Computed values

r2SCAN ΔSCF on r2SCAN+rVV10 geometries predicts that a surface W atom (bonded to 10 W, and to C of the adsorbate; level with the adsorbate-free surface's top heavy atom; one of 2 alike) beside the adsorbed product of the step Me* → CH2* + H* (earlier: Me is adsorbed alone) on bare W(110) surface (adsorbed at an areal density of 0.88/nm²) (remark: its lab check passed, but had no case like this; the product may have lower forms) has a BE(W 4f7/2) relative to the Fermi edge with single-line experimental calibration of 31.26 eV, a W 4f7/2 core-level shift with respect to the substrate line of -0.13 eV, an initial-state term of ΔEB(W 4f7/2) relative to the substrate line of 0.04 eV and a ΔBE_final(W 4f7/2) vs. substrate peak of -0.17 eV.